## orthorhombic AuAl (Pnma, No. 62), (010)-oriented surface, 7.0 Å film
LDA+SOC results
work function φ: 4.5 eV

## tetragonal CrPd5P (P4/mmm, No. 123)
BLYP results
electronic DOS in a window of about ±0.4 eV centered on the Fermi energy: 0.691 states/eV per atom
spin polarisation of the electronic states near the Fermi level: 70.18 %
largest on-site spin moment: 3.162 Bohr magnetons